Simulation summary

According to GW (G0W0@PBEsol), CdZnS2 (#115) (in the unit cell of CdZnSe2) has a calculated smallest direct gap of 1.808 eV.
At the GFN1-xTB (tight binding) level, MoSSe (#187) ((0001) in-plane biaxial strain of +0.8%) (remark: doubtful: it relaxed to a cell whose proportions differ from the given one's by over 8%) shows a calculated smallest direct gap of 0.499 eV.